Sr2GdNbO6 in P2_1/c
functional: r²SCAN
crystallographic density D_x: 6.04 g/cc
decomposition energy ΔE_d (compound minus competing phases): -21 meV/atom
E_coh: 6.45 eV per atom

HgTl2S in R-3m, no spin
functional: r²SCAN+rVV10
incompressibility: 17 GPa

MnFeN2 in I-42d
functional: r²SCAN
cell volume per atom: 10.8 Å^3/atom

LiCoAlH5 in P4/nmm
functional: r²SCAN
magnetization M: 0.00 μB/atom

Hg3Te2Br2 in I2_13
functional: HSE06
calculated electronic band gap: 2.66 eV
measured: band gap 2.7 eV (cubic)

calcite-type AlBO3, gap: HSE06, wavelength: 589, thickness: 500
functional: r²SCAN with independent particles and HSE06's gap, where absorption reaches 1 per μm
remark: by direct transitions alone, 0.59 eV above the indirect gap
absorption onset (α = 1 μm⁻¹): 8.54 eV

BaAgSb in P63/mmc
functional: HSE06
calculated electronic band gap: 0.53 eV

NiMnAc2O6 in R-3
functional: PBE+U
calculated direct gap E_g^dir: 1.65 eV

Cs2KAg3P2 in R-3m
functional: r²SCAN+rVV10
magnetization M: 0.00 μB/atom

CoWO4·H2O in P-1
functional: r²SCAN+U
magnetization M: 0.00 μB/atom

MgMn3CrO8 in Cm
functional: r²SCAN+U
formation energy: -2.15 eV per atom

ZnGaON in P3m1
functional: r²SCAN
formation energy: -1.15 eV per atom